r²SCAN+rVV10 predicts that the reaction Ru(dmbd)(CO)3 → Ru(dmbd)(CO)2* + CO* (dissociative adsorption; dmbd = 2,3-dimethylbutadiene) on Pt(111), with a quarter layer of O in fcc hollows (2×2) (surface cell area 1.07 nm²) has a net charge of the reacting Pt atom from Bader analysis of the transition state of 0.10 e, a net charge of the reacting Ru atom from Bader analysis of the transition state of 0.77 e and a net charge of the reacting C atom from Bader analysis of the transition state of 1.03 e.